Calculated properties

According to rVV10, C16H11N3 (space group P-1, No. 2) (at 2 GPa) (remark: doubtful) has a mean electron mass of 4.54 m_e.

At the PBEsol+DMFT level, Mn2GeBr6 (space group P-31m, No. 162) (P-31m order with 67% unlike pairs) shows a largest lasting moment of a d shell in the paramagnet of 4.869 μB and a largest instantaneous moment of a d shell of 4.882 μB.

According to GFN1-xTB (tight binding), PtZr3S6Se2 (space group R-3m, No. 166) (+0.8% uniaxial strain along [0001]) has an energy relative to the unstrained cell of 0.123 meV/atom and a uniaxial stress, positive in tension of 0.257 GPa.

According to LDA, PtNi3Ge2 (space group P4mm, No. 99) has a density of states within about 0.2 eV of the Fermi level of 0.220 states/eV per atom.

At the DD-r²SCANH level, PbZn7O8 (space group P3m1, No. 156) shows a calculated band gap of 2.94 eV.

According to PET-OMAD-S (machine-learned potential), CdPb4S5 (space group I4/mmm, No. 139) (-1% uniaxial strain along [100]) has an energy relative to the unstrained cell of 0.366 meV/atom and a uniaxial stress, positive in tension of -0.476 GPa.

At the r²SCAN+D3(BJ) level, C4H10Se (space group P1, No. 1) (on the lattice of C4H10S) (remark: doubtful: a control may not isolate what it is meant to, or may not be quite as described) shows a mean electron mass of 0.96 m_e.

According to r²SCAN+D3(BJ), C2Cl3N (space group P2_1/c, No. 14) (at 1.5 GPa) has a volume of 18.6 Å³/atom.

According to vdW-DF-C09, Ca2LuRuO6 (space group C2/m, No. 12) has a calculated band gap of 0.00 eV.

According to SevenNet-0 (machine-learned potential), YScO4 (space group Cm, No. 8) (-0.5% biaxial strain in the (001) plane) has a volume of 12.0 Å³/atom.

At the PBEsol level, ZnAlAsSe (space group R3m, No. 160) shows a volume of 22.6 Å³/atom.

At the optPBE-vdW level, InSb4Te7 (space group P-3m1, No. 164) shows a volume of 33.9 Å³/atom.

At the PBEsol+DMFT level, ScV2Ga4 (space group I4/mmm, No. 139) (at 8 GPa) shows a largest lasting moment of a d shell in the paramagnet of 0.236 μB, a largest instantaneous moment of a d shell of 1.884 μB and a mass enhancement of the quasiparticles of 1.228.

According to r2SCAN, Al2In2NPAs2 (space group Pmm2, No. 25) has a lattice constant a of 3.823 Å, a lattice constant b of 7.998 Å, a lattice constant c of 5.498 Å, a density of 4.726 g/cm³ and a mean distance to the nearest neighbour of 2.270 Å.

At the r2SCAN level, CoPd (space group P4/nmm) shows a net moment of 1.15 μB/atom. In experiments on CoPd (phase not stated), the saturation moment per atom is 1.16 μB.

According to r2SCAN, ScMn2In4 (space group I4/mmm, No. 139) has an energy of formation of -0.14 eV/atom.